DFT results

C54 TiSi2 (Fddd), Cr on Ti's site next to a vacancy of Ti, in the lowest form on its migration path by DFT (r2SCAN) (remark: a rival form or path lies close; not checked against measurements) => V_rel -11.5 Å^3
CsCl-type NiAl, Y substitutional on Ni (Y_Ni) by RPBE (remark: not checked against measurements) => V_rel 22.6 Å^3, dE_f/dε for biaxial strain in the (001) plane, tension positive -145 meV/%, strain derivative of the defect formation energy under uniaxial tension along [100] -44 meV/%
cubic RuSi (ruthenium silicide) (Pm-3m), native Si interstitial (Si_i) by DFT (r2SCAN) => relaxation volume V_rel calculated with a supercell of 216 lattice sites 25.7 Å^3, shortest defect–Si distance 2.13 angstrom
GaN (gallium nitride), F–O defect pair (F_i–O_N), in its lowest form at each charge by hybrid DFT (HSE06) (remark: not checked against measurements) => relaxation volume in charge state 0 8.8 Å^3, dE_f/dε for biaxial strain in the (001) plane, tension positive, q = 0 -84 meV/%, strain derivative of the defect formation energy under uniaxial tension along [100], charge state 0 -29 meV/%